Formula  Symmetry  System  Method  Remark  ΔE_f [eV]
ordered In0.5AlGa0.5S3  R3  neutral Al vacancy (site 2 of 2), 30-atom host supercell, chemical potentials taken from the elemental phases  RPBE+D3  doubtful: it includes the strain energy of another functional's geometry  5.67
α-NaAlO2  -  neutral O vacancy, (0001) biaxial strain ε = +1.2% (indexed on the ordered crystal's axes), 28 atoms per cell, elemental reference states  PBE+rVV10L  doubtful: it includes the strain energy of another functional's geometry  6.74
PbSnO3  Cmcm  neutral Pb-on-Sn antisite, 30-atom cell, from the pure elements  PBEsol+D3(BJ)  doubtful: it includes the strain energy of another functional's geometry  2.44
sphalerite (ZnS)  -  neutral Zn vacancy, 32-atom supercell, Zn-rich conditions  DFT-LDA  doubtful: it includes the strain energy of another functional's geometry  4.24
ordered W0.25Mo0.75N  P-6m2  neutral N vacancy (next to 3 Mo and 3 W), 32-atom host supercell, chemical potentials taken from the elemental phases  MACE-MPA-0 (machine-learned potential)  -  1.42
Ga2NAs  P3m1  neutral N vacancy (site 2 of 2), 32-atom host supercell, chemical potentials taken from the elemental phases  DFT (PBE)  -  1.54
In7Bi  P-6m2  neutral In vacancy (site 1 of 3), 24-atom supercell, In-rich conditions  DFT (PBEsol)  -  0.39
rutile GeO2  -  neutral H at an interstitial site, 24-atom supercell, O-rich conditions  DFT-LDA  -  1.53
HfSn3O8  C222  neutral Sn vacancy (site 1 of 2), 36-atom host supercell, chemical potentials taken from the elemental phases  PET-OMat-S+D3(BJ) (machine-learned potential)  -  12.16
CdAs2  I4122  neutral native Cd interstitial, 24-atom supercell, As-rich conditions  SevenNet-l3i5 (machine-learned potential)  -  0.61
Cd6S5Te  P3m1  neutral Li at an interstitial site, 36-atom host supercell, chemical potentials taken from the elemental phases  DFT (PBEsol)  -  -0.33
ordered Ga0.5Al0.5P  R3m  neutral P vacancy (next to 1 Al and 3 Ga), 32-atom host supercell, chemical potentials taken from the elemental phases  PET-OMat-S+D3(BJ) (machine-learned potential)  -  3.36
BaTiO3  Pm  neutral Ti vacancy, 30-atom host supercell, chemical potentials taken from the elemental phases  MACE-MPA-0 (machine-learned potential)  -  13.50
NbWS4  -  neutral S vacancy (next to 1 Nb and 2 W) in a sheet, 36-atom host supercell, chemical potentials taken from the elemental phases  DFT (PBEsol)  -  2.96
MgCdSe2  I-42d  neutral Mg vacancy, 32-atom cell, from the pure elements  MACE-MPA-0 (machine-learned potential)  -  3.33
NbWAl10  P312  neutral Al vacancy (site 3 of 5), 36-atom host supercell, chemical potentials taken from the elemental phases  DFT-LDA  doubtful: it includes the strain energy of another functional's geometry  2.33